Calculated properties

When a surface Co atom (bonded to 9 Co, and to O of the adsorbate; 0.1 Å above the adsorbate-free surface's top heavy atom; one of 3 alike) beside reacted N2O (split into N2 (on Co) and O (on Co)) on clean Co(0001) surface (coverage 1.19 per nm²) is calculated with RPBE ΔSCF on r²SCAN+rVV10 geometries (remark: its calibration, in a metal, may not carry over; other products may be lower; about the mean of a spin-split line), the core-level Co 2p3/2 binding energy (from the Fermi level, calibrated to one measured line) is 778.30 eV. We ran r²SCAN ΔSCF on r²SCAN+rVV10 geometries on a surface Co atom (bonded to 7 Si, and to Si of the adsorbate; 0.4 Å below the adsorbate-free surface's top heavy atom) beside reacted SiHMe3 (split into C3H9Si (on Co) and H (on Co and Si)) on bare CoSi2(111), ending in a Si-Co-Si trilayer (coverage 0.91 per nm²) (remark: its lab check passed, but had no case like this; its calibration, in a metal, may not carry over; other products may be lower) and found that its core-level Co 2p3/2 binding energy (from the Fermi level, calibrated to one measured line) is 778.51 eV.